- CaInPuCl6 in P-31c: r²SCAN+U average net Bader charge per Ca atom 1.60 e, average net Bader charge per In atom 0.85 e, average net Bader charge per Pu atom 2.07 e, average net Bader charge per Cl atom -0.75 e
- K2LiTl3I6 in C2/m: r²SCAN+rVV10 abs(C_Q) for Li 0.040 MHz, highest NQR transition frequency for Li 0.020 MHz